Q: What does r2SCAN+rVV10 give for carbon-doped Hf0.5Zr0.5O2, monoclinic P21/c polymorph, 3.12% anion-site substitution, 3.12% of O sites vacant as compensation (stress-free, Hf16Zr16C2O60 SQS supercell, one configuration)?
A: The direction-averaged clamped-strain static permittivity is 18.5, the lowest eigenvalue of the clamped static dielectric tensor is 16.1, the median principal value of the static relative permittivity tensor, constant strain is 19.4 and the largest principal low-frequency dielectric constant, clamped (fixed strain) is 20.0.

Task: estimate the DFT-LDA result for Pca21-phase ZrO2 with strontium on 3.12% of its cation sites, 1.56% of its O sites vacant to compensate and a further 1.56% vacant without compensation (stress-free, Zr31SrO62 SQS supercell, one configuration) (remark: not checked against measurements).
Answer: direction-averaged clamped-strain static permittivity 25.3, ε∞ (mean) 5.66, εa at fixed strain (static, long axis) 21.6, ε22^S (static) 26.5 and static dielectric constant along the polar c axis at fixed strain 27.8

Task: estimate the r2SCAN+rVV10 result for tetragonal (P42/nmc) Hf0.5Zr0.5O2 with Sc on 6.25% of the cation sites and H on 3.12% of the anion sites (stress-free, one quasi-random Hf15Zr15Sc2O62H2 cell) (remark: this method missed its lab check).
Answer: direction-averaged clamped-strain static permittivity 54.5, lowest eigenvalue of the clamped static dielectric tensor 18.2, median principal value of the static relative permittivity tensor, constant strain 71.2 and largest principal low-frequency dielectric constant, clamped (fixed strain) 74.1

Q: What does DFT (PBEsol) give for thulium-doped tetragonal Hf0.5Zr0.5O2 (space group P42/nmc) with Tm on 12.5% of its cation sites and compensating vacancies on 3.12% of its O sites (stress-free, Hf14Zr14Tm4O62 SQS supercell, one configuration) (remark: the same calculation in r2SCAN+rVV10 missed its lab check; the tetragonal cell is distorted, and is tetragonal only on average)?
A: The direction-averaged clamped-strain static permittivity is 33.7, the lowest eigenvalue of the clamped static dielectric tensor is 24.7, the median principal value of the static relative permittivity tensor, constant strain is 37.2 and the largest principal low-frequency dielectric constant, clamped (fixed strain) is 39.3.